Computed values

[transition-state theory on ωB97M-V//r2SCAN+rVV10] bare bixbyite Y2O3(111), ligand transfer O* + COF2 → O-COF* + F*, which hands F to a top Y atom (originally bonded to 5 O), 1.94 nm² cell (remark: not checked against measurements; a higher saddle may lie on the way; the saddle covers only a later part of the step): log10 of the rate constant of crossing the barrier in s⁻¹ (from the adsorbed state, 150 °C) = 3.7, log10 of the rate constant of crossing the barrier in s⁻¹ (from the adsorbed state, 250 °C) = 5.6, log10 of the rate constant of crossing the barrier in s⁻¹ (from the adsorbed state, 350 °C) = 6.9
[r2SCAN+rVV10] a 6-atom Ni cluster on bare TaC(100), unreacted with the surface (remark: this method missed its lab check; the heaped form may be barely stable, or a saddle): energy of the heaped or upright form less the flat-lying form = 0.29 eV
[HSE06 ΔSCF] HfO2/SiO2 on Si(001), Si atom (bonded to 3 O at 1.61 to 1.65 Å and 1 Si at 2.38 Å; 1.3 Å from the defect's centre; 1.7 Å into the amorphous SiO2 from the SiO2/HfO2 interface nearest the channel's upper face) at an O vacancy (charge 0; 1.6 Å into the amorphous SiO2 from the SiO2/HfO2 interface nearest the channel's upper face) in a stack (remark: atoms' shifts narrowly missed their lab check; one small model of the interface; the frozen core made Si's shifts 12% too large in test molecules; includes this model's interface dipole): core-level Si 2p binding-energy shift (relative to the mean line inside the Si without the defect) = 3.00 eV
[r2SCAN] amorphous In-Ga oxide (In:Ga = 1:1), O atom (bonded to 1 In and 2 Ga; 3.43 Å from the defect) at interstitial H (charge -1; as H on metal; nearest metals In at 1.7 Å, Ga at 2.7 Å, In at 2.8 Å, Ga at 2.8 Å and Ga at 3.4 Å) (remark: not checked against measurements; a learned potential made the glass; usually not the lowest form at this charge; without the cell's charged background, about 0.2 eV higher per unit of positive charge; with the core hole its sign may differ): initial-state O 1s binding-energy shift (relative to its element's mean in the defect-free film) = 0.54 eV, initial-state O 1s binding-energy shift (relative to the same atom without the defect) = 0.06 eV
[r2SCAN on HSE06 geometries] monoclinic ZrO2 (P21/c), La on Zr's site next to a vacancy of O, charge 0, spin 1/2, on the O site with 3 Zr at a mean 2.09 Å, about C1 symmetry, nucleus: Zr with 6 O at 2.03 to 2.28 Å, with the most spin (remark: not checked against measurements; the sign means little, as η is near 1): quadrupole coupling eQVzz/h of ⁹¹Zr = 46.0 MHz
[PBEsol] N-decorated Σ5 (310)[001] symmetric tilt grain boundary in bcc W, segregant areal density 1.26 nm^-2 (remark: the same calculation in r2SCAN missed its lab check): segregation energy from its most stable site in bulk W (negative if bound) (most stable site) = -2.38 eV
[r2SCAN-D4/SMD//B3LYP-D4 with 12 explicit outer waters] aqueous-phase ligand exchange [Mn(C2O4)(H2O)4] + C2O4²⁻ → [Mn(C2O4)2(H2O)2]²⁻ + 2 H2O, ligand, in any protonation state: oxalate (remark: the same calculation in ωB97M-V/SMD missed its lab check; the method's mean absolute error on like measurements is 2.9 log units): log10 of the binding constant at 25 °C = 2.7
[harmonic transition-state theory on r2SCAN+rVV10//rev-vdW-DF2] surface reaction CO(ad) → C(ad) + O(ad) on Mo(110) with coadsorbed chlorine at 8.9 atoms/nm², 1.12 nm² surface supercell (remark: the same calculation in rev-vdW-DF2 missed its lab check on clean surfaces' barriers; the barrier may be too high, as the path starts above the reactants' lowest state): log10 of the forward rate constant in s⁻¹ (200 °C) = -2.2, log10 of the forward rate constant in s⁻¹ (300 °C) = 0.3, log10 of the forward rate constant in s⁻¹ (400 °C) = 2.1
[r2SCAN] 4H-silicon carbide (P63mc), Al_Si–O_i pair, 4H polytype, charge +1, on the Si site with 4 C at 1.88 to 1.89 Å and the C site with 4 Si at 1.88 to 1.90 Å, atom: O with 1 C at 1.34 Å, 1 Si at 1.72 Å and 1 Al at 1.91 Å, part of the defect: Bader charge of O (ground state) = -1.50 e
[r2SCAN+rVV10] an adatom of Ni on free-standing monolayer GaTe (remark: the same atoms are lower as another defect; such values missed their lab check): transition level above valence band (+1/0) = 0.12 eV, transition level below conduction band (+1/0) = 1.73 eV, transition level relative to the vacuum level (+1/0) = -5.42 eV, transition level above valence band (0/-1) = 2.01 eV, transition level below conduction band (0/-1) = -0.17 eV, transition level relative to the vacuum level (0/-1) = -3.52 eV
[r2SCAN] amorphous Ga2O3, Ga atom (bonded to 4 O; 3.53 Å from the defect) at interstitial H (charge -1; as H on metal; nearest metals Ga at 1.5 Å, Ga at 2.5 Å, Ga at 2.8 Å, Ga at 3.2 Å and Ga at 3.4 Å) (remark: not checked against measurements; a learned potential made the glass; usually not the lowest form at this charge; without the cell's charged background, about 0.2 eV higher per unit of positive charge; with the core hole its sign may differ): initial-state Ga 1s binding-energy shift (relative to its element's mean in the defect-free film) = -0.53 eV, initial-state Ga 1s binding-energy shift (relative to the same atom without the defect) = -0.42 eV
[binary-encounter-Bethe (BEB) theory on G0W0 levels//ωB97X-D3(BJ)] gaseous W(CO)3(N2), name: tricarbonyl(dinitrogen)tungsten (remark: not checked against measurements): total electron-impact ionization cross section at 8 eV = 0.0707 Å², total electron-impact ionization cross section at 10 eV = 1.21 Å², total electron-impact ionization cross section at 12 eV = 2.29 Å², total electron-impact ionization cross section at 15 eV = 3.72 Å², total electron-impact ionization cross section at 20 eV = 7.37 Å², total electron-impact ionization cross section at 30 eV = 12.9 Å²
[HSE06] gallium nitride, Ge_Ga–V_N pair, spin state with total moment 0 μB for defect charge +2 and 1 μB for defect charge +1, metastable form of the defect at charge +1 (remark: the pair isn't bound at some charges): mass-weighted displacement ΔQ between the charge states (+2/+1) = 3.63 amu^½ Å, largest displacement of an atom between the charge states (+2/+1) = 0.23 Å
[rev-vdW-DF2] RuOF4* → RuF4* + O* on Ru(0001) already carrying 5.9 × 10¹⁴ CH3/cm², 1.02 nm² surface supercell (remark: this method missed its lab check on clean surfaces' barriers; any barrier to entering the layer is left out): energy of the transition state relative to the gas-phase reactant = -4.16 eV
[r2SCAN] monoclinic HfO2 (P21/c), Ba on Hf's site next to a vacancy of O, on the O site with 3 Hf neighbours at a mean 2.08 Å, net spin 1 μB at charge -1 and 0 μB at charge -2 (remark: such energies were too low in their lab check): vertical photoionization energy (electron release from charge -2) = 1.03 eV
[HSE06] interstitial O defect in the near-interface region of an Al2O3/4H-SiC(0001) stack, interface 2 of Al2O3 on C-face 4H-SiC (000-1), 5.0 Å into the 4H-SiC, coordinated by 1 C and 2 Si in charge state +2 and by 3 Si in charge state -2 (remark: one site in one model; one charge is only metastable; this method missed its lab check): vertical level above valence band of 4H-SiC (charge +2 to +1) = 0.32 eV, relaxation energy after the vertical transition (charge +2 to +1) = 0.53 eV, mass-weighted displacement ΔQ between the charge states (+2/+1) = 1.0 amu^½ Å
[RPBE] Zn-doped Σ3 (112)[1-10] symmetric tilt grain boundary of fcc Ir, area per solute atom of 0.72 nm² (remark: the same calculation in r2SCAN missed its lab check): segregation energy from a substitutional site in bulk Ir (negative if bound) (most stable site) = -0.14 eV
[r2SCAN] a-InGaZnO (In:Ga:Zn = 1:2:1), Zn atom (bonded to 5 O; to 4 O without the defect; 3.34 Å from the defect) at interstitial H (charge -1; as H on metal; nearest metals Ga at 1.6 Å, Zn at 2.6 Å, Ga at 2.8 Å, Zn at 2.9 Å and In at 3.0 Å) (remark: such values missed their lab check; a learned potential made the glass; usually not the lowest form at this charge; includes a lasting rearrangement of the glass): quadrupole coupling C_Q of ⁶⁷Zn = 19.6 MHz, field-gradient asymmetry η = 0.85
[transition-state theory on HSE06-D3(BJ)//r2SCAN+rVV10] bare β-Si3N4(0001), reaction AlMe2* → AlMe* + Me* (further dissociation; following AlMe3 → AlMe2* + Me*; the grafted Al is bonded to three N and one Si of the surface), 1.50 nm² surface cell (remark: not checked against measurements; a ligand had already left the adsorbed group, unlike in the equation; a lower path may exist; the starting fragment isn't quite the equation's): log10 of the rate constant of crossing the barrier in s⁻¹ (100 °C) = -4.3, log10 of the rate constant of crossing the barrier in s⁻¹ (200 °C) = -0.8, log10 of the rate constant of crossing the barrier in s⁻¹ (300 °C) = 1.5, log10 of the rate constant of crossing the barrier in s⁻¹ (400 °C) = 3.1
[DD-PBE0 on HSE06 geometries] cubic indium oxide, Mg_In–Si_In pair, charge +1, spin 1/2, on the In site with 6 O at a mean 2.18 Å and the In site with 6 O at a mean 2.19 Å, about C1 symmetry, nucleus: O with 1 Mg at 2.13 Å and 2 In at 2.13 to 2.24 Å, with the most spin (remark: a lower, rearranged state exists): isotropic ¹⁷O hyperfine coupling a = -47.8 MHz, axial ¹⁷O hyperfine coupling b (A∥ = a + 2b) = -128 MHz, quadrupole coupling eQVzz/h of ¹⁷O = -13.6 MHz, net spin on the atom (in its Voronoi cell) = 0.859 electrons
[PBEsol on HSE06 geometries] InGaZnO4 (P2/m), Tc on Ga's site, Ga and Zn ordered in rows, charge +1, spin 3/2, about Cs symmetry: net spin on all the Ga atoms = 0.06 electrons, net spin on all the In atoms = 0.03 electrons, net spin on all the O atoms = 0.75 electrons, net spin on all the Tc atoms = 2.12 electrons, net spin on all the Zn atoms = 0.04 electrons
[r2SCAN+rVV10//rev-vdW-DF2] Al–Cl bond cleavage in Al(N(CH3)2)Cl* to give Al(N(CH3)2)* and Cl* on Al-terminated NiAl(100) (remark: the same calculation in rev-vdW-DF2 missed its lab check): activation barrier from the adsorbed reactant = 0.58 eV
[r2SCAN+rVV10] bare GaAs(110) surface, reaction H2 → H* + H* (dissociative adsorption), surface cell area 1.35 nm²: H-As distance at the transition state (a bond that the reaction forms) = 1.82 Å, H-Ga distance at the transition state (a bond that the reaction forms) = 1.67 Å, H-H distance at the transition state (a bond that the reaction breaks) = 1.17 Å, lower bound on the transition state's imaginary frequency = 1095 cm-1
[ωB97M-V with measured sublimation enthalpies] reaction Pt(CH3)2(CO)2(g) + 3 O3(g) → Pt(s) + 5/2 CO2(g) + 3 O2(g) + 3/2 CH4(g) (remark: this method missed its lab check): reaction enthalpy at 298 K = -14.85 eV
[r2SCAN] magnesium oxide, Re_Mg, lowest formation energy configuration for each q (remark: not checked against measurements): relaxation volume (charge 0) = 3.6 Å³
[optB86b-vdW on r2SCAN geometries] iridium monosilicide (Pnma), rhodium diffusing interstitially, cell setting with b < a < c (remark: not checked against measurements): migration barrier (along [010]) = 1.68 eV, migration barrier (in all three dimensions) = 2.42 eV, solution energy at the highest saddle (against bulk Rh) = 3.28 eV, energy of the true interstitial above the lowest form, where it takes a host atom's site = 0.03 eV, migration barrier as a true interstitial, never resting on a host atom's site = 2.10 eV
[HSE06] ZrSiO4 (I41/amd), La on Zr's site next to N on O's site, in its lowest form at each charge (remark: the pair may not be bound; the supercell may bias an open shell's anisotropy; not checked against measurements): change in formation energy at a hydrostatic volume change of -1.5% (charge -1, Fermi level at the valence band top) = 422 meV, change in formation energy at a hydrostatic volume change of +1.5% (charge -1, Fermi level at the valence band top) = -413 meV, change in formation energy at -2% biaxial strain in the (001) plane (charge -1, Fermi level at the valence band top) = 777 meV, change in formation energy at +2% biaxial strain in the (001) plane (charge -1, Fermi level at the valence band top) = -679 meV, change in formation energy at -1% strain under uniaxial stress along [100] in the most favourable orientation (charge -1, Fermi level at the valence band top) = 163 meV, change in formation energy at +1% strain under uniaxial stress along [100] in the most favourable orientation (charge -1, Fermi level at the valence band top) = -185 meV
[TASK on r2SCAN geometries] GaSb (F-43m) with S on 3.12% of the Sb sites (5.5×10²⁰ cm⁻³), periodic array of neutral dopants, at the undoped r2SCAN+rVV10 lattice, no spin-orbit coupling (remark: not checked against measurements): Fermi level above the conduction band edge (undoped host with as many electrons in rigid bands) = 0.546 eV, density of states at the Fermi level (undoped host with as many electrons in rigid bands) = 2.8e+21 per eV per cm³
[DD-PBE0 on HSE06 geometries] zinc-blende boron nitride, Si_B–V_B pair, charge -1, spin 1/2, about Cs symmetry, nucleus: N with 4 B at 1.56 to 1.59 Å, 2.43 Å from the atom with the most spin: isotropic ¹⁴N hyperfine coupling a = 8.66 MHz, axial ¹⁴N hyperfine coupling b (A∥ = a + 2b) = 2.71 MHz, quadrupole coupling eQVzz/h of ¹⁴N = 0.14 MHz, net spin on the atom (in its Voronoi cell) = 0.042 electrons
[rev-vdW-DF2] reaction Si3H8* → SiH3SiH2* + SiH3* on Si-terminated tetragonal MoSi2(112) precovered with 14.5 F per nm², 1.24 nm² surface supercell (remark: this method missed its lab check on clean surfaces' barriers; the layer has a lower arrangement that the search missed; the surface itself rearranges; counts from the reactant's rearranged layer; may include a further rebuilding of the surface; no saddle, and the path may rise further): energy of the proposed path's top relative to the gas-phase reactant = 1.96 eV
[r2SCAN] amorphous In-Ga mixed oxide with a molar In-to-Ga ratio of 2:1, Ga atom (bonded to 5 O; to 4 O without the defect; 2.58 Å from the defect) at an O vacancy holding one H (charge -1; as H on metal; the missing O was bonded to 2 In and 2 Ga; nearest metals In at 1.6 Å, In at 2.0 Å, Ga at 2.2 Å, Ga at 3.0 Å and Ga at 3.3 Å) (remark: not checked against measurements; a learned potential made the glass; it may ionize in a larger cell; metals trap two of the electrons, and in HSE06 such forms are almost never as stable as charge +1; includes a lasting rearrangement of the glass; without the cell's charged background, about 0.2 eV higher per unit of positive charge; with the core hole its sign may differ): initial-state Ga 1s binding-energy shift (relative to its element's mean in the defect-free film) = -0.15 eV, initial-state Ga 1s binding-energy shift (relative to the same atom without the defect) = -0.25 eV
[HSE06 on r2SCAN geometries] indium phosphide (F-43m), interstitial fluorine at the 90° Shockley partial with an phosphorus core, Burgers vector 1/6⟨112⟩, line along ⟨110⟩, glide plane (111), core structure: glide set, with the double-period reconstruction, one defect per 16.7 Å of line (remark: the same calculation in r2SCAN missed its lab check in Si; includes the potential of a charged line, which depends on the cell): binding energy to the dislocation (positive if they attract, Fermi level 0.55 eV above the valence band) = 0.85 eV, binding energy to the dislocation (positive if they attract, Fermi level 1.35 eV above the valence band) = 0.85 eV